Simulation summary

ZrAg2 [I4/mmm] was studied in r²SCAN, where its heat of formation equals -0.05 eV/atom.

B₆Mo₅ [Cmmm, no. 65] was studied in r²SCAN, where its heat of formation equals -0.46 eV/atom.

Within r²SCAN, tetragonal Ni₃P is found to have a heat of formation of -0.44 eV/atom. As measured, it has a formation enthalpy of -220 kJ/mol, or -0.57 eV/atom.

Hf₈MnTe₆ [Pmmn, no. 59] was studied in r²SCAN, where its heat of formation equals -0.68 eV/atom.

Within HSE06, Ag₂GeHgS₂Se₂ [Pmn2₁, no. 31] is found to have a heat of formation of -0.30 eV/atom.

Within r2SCAN+rVV10, tetradymite-type Hf₂PTe₂ is found to have a heat of formation of -1.18 eV/atom.

Within r²SCAN, CrMg₂S₈Y₃ [R3̄m, no. 166] is found to have a heat of formation of -1.90 eV/atom.

Within r²SCAN, Ag₂MnS₄Sn [I4̄, no. 82] is found to have a heat of formation of -0.53 eV/atom.

Within r2SCAN+rVV10, Bi₅LaO₉ [Cm, no. 8] is found to have a heat of formation of -1.70 eV/atom.

Zn5Te4Se [I-4] was studied in r2SCAN+rVV10, where its heat of formation equals -0.58 eV/atom.

Within r²SCAN, GaNZr₂ [P6₃/mmc, no. 194] is found to have a heat of formation of -1.27 eV/atom.

Within r²SCAN, Al₂InN₃ [Cmc2₁, no. 36] is found to have a heat of formation of -1.11 eV/atom.

AlCu₂InS₄ [I4̄, no. 82] was studied in r2SCAN+rVV10, where its heat of formation equals -0.80 eV/atom.

BaCu₂Se₄Sn [Ama2, no. 40] was studied in r²SCAN, where its heat of formation equals -0.88 eV/atom.

Within r²SCAN, BaHgIn [Imm2, no. 44] is found to have a heat of formation of -0.62 eV/atom.

Within r2SCAN+rVV10, Bi₂Se₆Sn₃ [R3̄m, no. 166] is found to have a heat of formation of -0.44 eV/atom.

AuIn₂La [I4/mmm, no. 139] was studied in r²SCAN, where its heat of formation equals -0.66 eV/atom.

Co₄KSb₁₂ [Im3̄, no. 204] was studied in r²SCAN, where its heat of formation equals -0.17 eV/atom.

NTaZr [P4/nmm, no. 129] was studied in PBEsol, where its heat of formation equals -1.26 eV/atom.

Within r²SCAN, Ca₂CuSi [Amm2, no. 38] is found to have a heat of formation of -0.36 eV/atom.

Within r2SCAN+rVV10, tetragonal TlInTe2 [I4/mcm] is found to have a heat of formation of -0.48 eV/atom.

La(CO3)F [P-62m] was studied in r2SCAN+rVV10, where its heat of formation equals -2.98 eV/atom.

BeP₂ [I4₁/amd, no. 141] was studied in r2SCAN+rVV10, where its heat of formation equals -0.34 eV/atom.

Within r2SCAN+rVV10, Sc2MgHg [Fm-3m] is found to have a heat of formation of -0.28 eV/atom.

Se₂TeY₂ [Immm, no. 71] was studied in rev-vdW-DF2, where its heat of formation equals -1.76 eV/atom.

Ag₂B₂S₃Se [C2, no. 5] was studied in r²SCAN, where its heat of formation equals -0.28 eV/atom.

Within r2SCAN+U, MgTa4VO12 [P1] is found to have a heat of formation of -3.07 eV/atom.

Within r2SCAN+rVV10, C₂NbTh [R3̄m, no. 166] is found to have a heat of formation of -0.45 eV/atom.

Within r2SCAN+rVV10, AuInMgSe₃ [Cm, no. 8] is found to have a heat of formation of -0.69 eV/atom.

FeGeSc [P6̄2m, no. 189] was studied in r²SCAN, where its heat of formation equals -0.58 eV/atom.

Sr3Sc4O9 [R3] was studied in r²SCAN, where its heat of formation equals -3.54 eV/atom.

Within r²SCAN, Pr2NiSn6 [Cmmm] is found to have a heat of formation of -0.53 eV/atom.